Simulation summary

According to r2SCAN+U, La4NiFe3O12 in P-1 has a magnetic moment per atom of 0.3 μB per atom.
According to r²SCAN, Nb2Rh3Ir3 in Pmmm, No. 47 has an absorption cross section per unit volume of a small sphere in water from 400 to 700 nm of 5.7 μm²/μm³ and an absorption cross section per unit volume of a small sphere in water from 700 to 1350 nm of 2.7 μm²/μm³.
At the r²SCAN level, K3AsF6 in P21/c shows a me* at 13° from a of 1.6 m₀, an electron effective mass along the b axis of 2.1 m₀ and an electron effective mass at 13° from c* of 2.7 m₀.
According to r²SCAN, Sr3IrIn3Ge2 in P-62m, No. 189 has a reflectance at 450 nm of 44 %, a reflectance at 550 nm of 55 %, a reflectance at 633 nm of 54 % and a reflectance at 650 nm of 53 %.
At the r²SCAN level, V2Ru5Rh in I4/mmm, No. 139 shows an incompressibility of 298 GPa.
At the r²SCAN level, Zr3Fe4Si4 in Immm shows a plasma frequency of 1.92 eV, a root mean square (RMS) electron velocity on the Fermi surface of 2.07 ×10⁵ m/s, a ρ·λ of 29.8 ×10⁻¹⁶ Ω m², a lowest plasma frequency ωp of 1.37 eV, a ħω_p (max) of 2.35 eV and a figure of merit ρλ along the optimal transport axis of 22.2 ×10⁻¹⁶ Ω m².
According to r2SCAN+U, spinel cobalt ferrite in Fd-3m, No. 227 has an incompressibility of 183 GPa. In experiments on it, the bulk modulus is 179.4 GPa (inverse spinel, 298 K, reciprocal of measured compressibility).
According to HSE, YbB2O4 in Pbcn, No. 60 has a calculated band gap Eg of 2.1 eV.
According to r2SCAN+U, RbMnCmWO6 in P2_1, No. 4 has an E above hull of 12 meV atom⁻¹, a mass density of 7.74 g/cm^3 and a M_tot of 2 μB per formula unit.
According to r²SCAN, KInMo2O8 in Pnma has a Mo 4d PDOS per atom integrated over occupied states of 3.4, a DOS-weighted average of E − E_VBM over occupied Mo 4d states of -3.42 eV, an O 2p PDOS per atom integrated over occupied states of 4.8 and a DOS-weighted average of E − E_VBM over occupied O 2p states of -1.75 eV.
According to HSE, YFeSbO6 in P312, No. 149 has a calculated band gap Eg of 1.7 eV.
At the r2SCAN+rVV10 level, Ca4MgSe5 in R-3m, No. 166 shows an average electron effective mass of 0.45 m₀.